Calculated properties

Within r2SCAN + T-matrix and Boltzmann transport, La on Si's site in 3C-SiC (F-43m) (neutral, 1 unpaired electron) (remark: this method missed its lab check; leaves out scattering by the defect's spin or reorientation; may not be converged in the phonon mesh) is found to have a phononic thermal conductivity at room temperature with 1 × 10¹⁷ defects per cubic centimeter of 500 W m⁻¹ K⁻¹, a κ_lat(300 K) at a defect concentration of 1×10¹⁸ cm⁻³ of 473 W m⁻¹ K⁻¹, a phonon contribution to the thermal conductivity at room temperature with 1 × 10¹⁹ defects per cm³ of 357 W m⁻¹ K⁻¹ and a κ_ph (T = 300 K, N_def = 1 × 10²⁰ cm⁻³) of 153 W m⁻¹ K⁻¹.